## interstitial H near the SiO$_2$/GaN interfaces on both polar faces, 4.8 Å from interface 2 toward the GaN bulk, N-polar GaN(000$\bar{1}$) in contact with SiO$_2$, +1 charge state bonded to 1 N, -1 charge state bonded to 3 Ga
HSE06 results
remark: one site in one model; shallow levels aren't counted
thermodynamically stable charge state for E$_F$ at the GaN valence band maximum: 1 e
q (E$_F$ at GaN CBM): -1 e